the gas-phase dissociative ionization e⁻ + POI → PI⁺ + O + 2 e⁻ | ωB97M-V//ωB97X-D3(BJ) (remark: not checked against measurements) | thermochemical threshold energy at 0 K 14.93 eV
dissociative electron ionisation of an isolated ZnHI molecule into ZnI⁺, atomic hydrogen and 2 outgoing electrons | ωB97M-V//ωB97X-D3(BJ) (remark: not checked against measurements) | thermochemical threshold energy at 0 K 11.56 eV
gas-phase dissociative ionization e⁻ + WO2(NEtMe)2 → WO(NEtMe)2 + O⁺ + 2 e⁻ | ωB97M-V//ωB97X-D3(BJ) (remark: not checked against measurements) | thermochemical threshold energy at 0 K 20.82 eV
dissociative electron ionisation of an isolated FeH2(CO)2 molecule into FeH(CO)2⁺, atomic hydrogen and 2 outgoing electrons | ωB97M-V//ωB97X-D3(BJ) (remark: not checked against measurements; a ground state's spin is unsure; a structure keeps a stray imaginary mode) | thermochemical threshold energy at 0 K 9.81 eV
gas-phase ion-pair formation e⁻ + SnMe(NMe2)3 → Sn(NMe2)3⁺ + CH3⁻ + e⁻ | PBE0-D3(BJ)//ωB97X-D3(BJ) (remark: not checked against measurements) | thermochemical threshold energy at 0 K 8.93 eV
dissociative electron attachment to gas-phase PCl3 yielding Cl⁻ and PCl2 | PBE0-D3(BJ)//ωB97X-D3(BJ) (remark: not checked against measurements) | thermochemical threshold energy at 0 K -0.28 eV
the gas-phase ion-pair formation e⁻ + BCl2(AsH3) → BCl2⁻ + AsH3⁺ + e⁻ | CCSD(T)//ωB97X-D3(BJ) (remark: not checked against measurements) | thermochemical threshold energy at 0 K 8.63 eV
electron-impact fragmentation of SiCl3(NH2) gas into the cation SiCl2(NH2)⁺ and the atomic anion Cl⁻ | CCSD(T)//ωB97X-D3(BJ) (remark: not checked against measurements) | thermochemical threshold energy at 0 K 8.21 eV
the gas-phase dissociative ionization e⁻ + VH4 → VH3⁺ (rearranged) + H + 2 e⁻ | r²SCAN-D4//ωB97X-D3(BJ) (remark: not checked against measurements) | thermochemical threshold energy at 0 K 8.87 eV
gas-phase SiH3⁺ production via e⁻ + SiH3(SH) → SiH3⁺ + SH + 2e⁻ | B2GP-PLYP-D3(BJ)//ωB97X-D3(BJ) (remark: not checked against measurements) | thermochemical threshold energy at 0 K 11.67 eV
electron-impact fragmentation of SiHFI gas into the cation SiHI⁺ and the atomic anion F⁻ | CCSD(T)//ωB97X-D3(BJ) (remark: not checked against measurements) | thermochemical threshold energy at 0 K 10.45 eV
the gas-phase dissociative electron attachment e⁻ + BMe2I → BMe2 + I⁻ | ωB97M-V//ωB97X-D3(BJ) (remark: not checked against measurements) | thermochemical threshold energy at 0 K 0.76 eV